First-principles data

Calculations on a (21-34)-oriented surface of rhombohedral IrSc3O6 [#148] with DFT-r2SCAN yield a surface energy of 1.5 J/m². With strained cells' levels (r2SCAN, without spin-orbit coupling), we obtain for tetragonal InMg2AgTe4 [#121] an electrons' deformation potential of 3.7 eV. Calculations on monoclinic Co6P7O24 [#11] with r2SCAN+U yield a volume of 11 Å³ per atom. With DFT-r2SCAN, we obtain for the (01-15) surface of HfTi2N2 [R-3m] a work function of 3.3 eV.